Q: What does r2SCAN give for Mn2RuAg (space group #129)?
A: The largest atom-resolved magnetic moment is 3.82 Bohr magnetons, the volume magnetization μ_0M is 0.00 T, the unsigned degree of spin polarisation at E_F is 0.00 % and the energy change from FM to the most stable non-FM ordering is -208 meV per magnetic atom.

Q: What does r²SCAN+rVV10 give for Pd43Se6 (space group #35) (remark: the magnetic order is undecided)?
A: The largest atom-resolved magnetic moment is 0.45 Bohr magnetons, the volume magnetization μ_0M is 0.15 T, the unsigned degree of spin polarisation at E_F is 45 % and the energy change from FM to the most stable non-FM ordering is 0.0 meV per magnetic atom.

Task: estimate the r2SCAN result for KPtO3 (space group #201).
Answer: largest atom-resolved magnetic moment 0.33 Bohr magnetons, volume magnetization μ_0M 0.16 T, unsigned degree of spin polarisation at E_F 85 % and energy change from FM to the most stable non-FM ordering 5 meV per magnetic atom

Task: estimate the r2SCAN result for Gd6Y6Mg3Al10Si6O48 (space group R-3) (remark: the magnetic order is undecided).
Answer: largest atom-resolved magnetic moment 6.83 Bohr magnetons, volume magnetization μ_0M 0.00 T and energy change from FM to the most stable non-FM ordering 0.0 meV per magnetic atom

Task: estimate the r2SCAN result for MoIn15Al16Sb32 (space group #111) (remark: the magnetic order is undecided).
Answer: largest atom-resolved magnetic moment 2.15 Bohr magnetons, volume magnetization μ_0M 0.02 T and energy change from FM to the most stable non-FM ordering 0.0 meV per magnetic atom

Task: estimate the r2SCAN result for C1b MnNiSb.
Answer: largest atom-resolved magnetic moment 3.89 Bohr magnetons, volume magnetization μ_0M 0.92 T, unsigned degree of spin polarisation at E_F 55 % and energy change from FM to the most stable non-FM ordering 162 meV per magnetic atom
As measured, MnNiSb (F-43m) has an ordered moment of 3.85 μB (half-Heusler, for Mn, spin moment only, XMCD sum rules) and a saturation magnetisation of 0.84 T (cubic, 298 K).

Q: What does r2SCAN give for V3Pd (space group #129)?
A: The largest atom-resolved magnetic moment is 1.24 Bohr magnetons, the volume magnetization μ_0M is 0.00 T, the unsigned degree of spin polarisation at E_F is 0.00 % and the energy change from FM to the most stable non-FM ordering is -20 meV per magnetic atom.

Q: What does r²SCAN+U give for NiGeTeO6 (space group #163)?
A: The largest atom-resolved magnetic moment is 1.76 Bohr magnetons, the volume magnetization μ_0M is 0.00 T and the energy change from FM to the most stable non-FM ordering is -6 meV per magnetic atom.

Task: estimate the r²SCAN+U result for Mg2HfV2O6 (space group #62).
Answer: largest atom-resolved magnetic moment 2.12 Bohr magnetons, volume magnetization μ_0M 0.00 T and energy change from FM to the most stable non-FM ordering -188.9 meV per magnetic atom

Task: estimate the r2SCAN result for Co5Al4Ge2 (space group #164) (remark: the magnetic order is undecided).
Answer: largest atom-resolved magnetic moment 0.35 Bohr magnetons, volume magnetization μ_0M 0.00 T, unsigned degree of spin polarisation at E_F 0.00 % and energy change from FM to the most stable non-FM ordering 0.0 meV per magnetic atom

Q: What does r2SCAN give for U2Tc3Si5 (space group #128) (remark: the magnetic order is undecided)?
A: The largest atom-resolved magnetic moment is 2.05 Bohr magnetons, the volume magnetization μ_0M is 0.00 T, the unsigned degree of spin polarisation at E_F is 0.00 % and the energy change from FM to the most stable non-FM ordering is -4 meV per magnetic atom.

Q: What does r2SCAN give for Mn4FeB5 (space group #62)?
A: The largest atom-resolved magnetic moment is 2.23 Bohr magnetons, the volume magnetization μ_0M is 1.44 T, the unsigned degree of spin polarisation at E_F is 13 % and the energy change from FM to the most stable non-FM ordering is 75 meV per magnetic atom.

Q: What does r²SCAN+U give for K16CoMo7O32 (space group #6) (remark: the magnetic order is undecided)?
A: The largest atom-resolved magnetic moment is 0.55 Bohr magnetons, the volume magnetization μ_0M is 0.01 T and the energy change from FM to the most stable non-FM ordering is 0.0 meV per magnetic atom.

Task: estimate the r2SCAN result for KLa12Sn2MoO24 (space group R-3) (remark: the magnetic order is undecided).
Answer: largest atom-resolved magnetic moment 1.73 Bohr magnetons, volume magnetization μ_0M 0.05 T and energy change from FM to the most stable non-FM ordering 0.0 meV per magnetic atom

Task: estimate the r²SCAN+rVV10 result for Sc4MgCl (space group #187).
Answer: largest atom-resolved magnetic moment 0.44 Bohr magnetons, volume magnetization μ_0M 0.17 T, unsigned degree of spin polarisation at E_F 25 % and energy change from FM to the most stable non-FM ordering 7 meV per magnetic atom

Task: estimate the r²SCAN+rVV10 result for Ca5Te3 (space group #139) (remark: the magnetic order is undecided).
Answer: largest atom-resolved magnetic moment 0.07 Bohr magnetons, volume magnetization μ_0M 0.00 T, unsigned degree of spin polarisation at E_F 55 % and energy change from FM to the most stable non-FM ordering 0.0 meV per magnetic atom

Task: estimate the r2SCAN result for NaBi7Cu7RuO8Se8 (space group Pm).
Answer: largest atom-resolved magnetic moment 2.28 Bohr magnetons, volume magnetization μ_0M 0.00 T and energy change from FM to the most stable non-FM ordering -115 meV per magnetic atom

Task: estimate the r2SCAN result for Ti3Cu2Ga (space group #227).
Answer: largest atom-resolved magnetic moment 0.69 Bohr magnetons, volume magnetization μ_0M 0.38 T, unsigned degree of spin polarisation at E_F 50 % and energy change from FM to the most stable non-FM ordering 27 meV per magnetic atom

Q: What does r2SCAN give for fcc Fe23B6?
A: The largest atom-resolved magnetic moment is 3.08 Bohr magnetons, the volume magnetization μ_0M is 2.21 T, the unsigned degree of spin polarisation at E_F is 37 % and the energy change from FM to the most stable non-FM ordering is 51 meV per magnetic atom.
When it is measured, the saturation magnetisation is 1.696 T.

Q: What does r2SCAN give for RuV(BO3)2 (space group #148)?
A: The largest atom-resolved magnetic moment is 1.55 Bohr magnetons, the volume magnetization μ_0M is 0.13 T and the energy change from FM to the most stable non-FM ordering is -26 meV per magnetic atom.

Task: estimate the r2SCAN result for tetragonal Mn2B (space group I4/mcm).
Answer: largest atom-resolved magnetic moment 2.62 Bohr magnetons, volume magnetization μ_0M 0.00 T, unsigned degree of spin polarisation at E_F 0.00 % and energy change from FM to the most stable non-FM ordering -279 meV per magnetic atom

Q: What does r2SCAN give for Sr3BiCuTi3O12 (space group #9)?
A: The largest atom-resolved magnetic moment is 0.91 Bohr magnetons, the volume magnetization μ_0M is 0.00 T and the energy change from FM to the most stable non-FM ordering is -153 meV per magnetic atom.

Q: What does r2SCAN give for CaN7 (space group #69) (remark: the magnetic order is undecided)?
A: The largest atom-resolved magnetic moment is 0.12 Bohr magnetons, the volume magnetization μ_0M is 0.03 T and the unsigned degree of spin polarisation at E_F is 6 %.

Q: What does r2SCAN give for Co5Au2Al6 (space group I4/mmm)?
A: The largest atom-resolved magnetic moment is 0.86 Bohr magnetons, the volume magnetization μ_0M is 0.08 T and the unsigned degree of spin polarisation at E_F is 8 %.